DFT results

At the r²SCAN+rVV10 level, hexagonal Ni2Co2Se5 (space group P63/mmc) shows a calculated energy band gap of 0.0 eV. At the r2SCAN level, the (100) face of tetragonal Li4MgGa2SnO8 (space group P43) shows a γ_surf of 0.9 J/m². At the r²SCAN+rVV10 level, InSbSe3 (space group P21/m) shows an average volume per atom of 27 Å³/atom. At the an optimally tuned hybrid (PBE-based, with a spin-orbit correction) level, monoclinic Mg2HfTiN4 (space group C2/c) shows a calculated Eg,dir − Eg,fund (OT hybrid functional) of 0.00 eV. At the r²SCAN+rVV10 level, rhombohedral MgCdTe2 (space group R-3m) shows a crystal density of 6.05 g/cm³, an energy above the lowest-energy combination of other phases of 96 meV atom⁻¹ and a cohesive energy of 2.71 eV atom⁻¹. According to the study of a defect in DD-RSH-CAM (with r²SCAN's lattice and size correction), interstitial H in NaLiCdGeO4 (space group Pc) has an interstitial H donor level below the CBM (DD-RSH-CAM) of 0.49 eV, an EA − E_VBM of the defect (DD-RSH-CAM) of 5.57 eV, a depth of the deepest CTL from the closest band edge (DD-RSH-CAM functional) of 0.49 eV and a DD-RSH-CAM formation energy of H_i⁺ at the VBM referenced to H2 gas of -3.74 eV. According to HSE06, Hf(CN2)2 (space group R-3) has a calculated energy band gap of 4.3 eV. According to band alignment in G0W0 (on r²SCAN's bands), the (001) face of monoclinic Hg4(HF)(OH)4F4 (space group P21) has a G0W0 ionization potential of 8.57 eV and a depth of the G0W0 conduction band minimum below the vacuum level at the most stable surface of 4.50 eV. At the r2SCAN level, ZnWN2 (space group P63/mmc) shows a magnetization M of 0.0 μB/atom. At the r2SCAN level, the (110) surface of NiZnAs (space group F-43m) (no spin) shows a γ_surf of 1.1 J/m². According to r2SCAN, orthorhombic Fe4ZnC2 (space group Pnma) has a shear elastic modulus of 75 GPa and a Young's modulus of elasticity of 196 GPa. At the HSE06, as a correction to r²SCAN+rVV10 level, the (131) face of monoclinic Li3YIn2S6 (space group C2/m) (against: water) (remark: about 1.0 eV less on a face of like energy) shows a HSE06 ionization potential of 6.00 eV and a HSE06 electron affinity of 3.12 eV. At the r2SCAN level, the (0001) face of hexagonal Li2MoN2 (space group P63/mmc) shows an ionisation energy of 2.4 eV. At the r²SCAN+rVV10 level, trigonal Hg3W8Se16 (space group P-3m1) shows a calculated energy band gap of 1.3 eV. According to r2SCAN, the (310) face of tetragonal Lu5Ir4Ge10 (space group P4/mbm) has a γ_surf of 1.4 J/m². According to r2SCAN, the (210) face of cubic MgZrNi4 (space group F-43m) (spin-restricted) has a γ_surf of 2.2 J/m².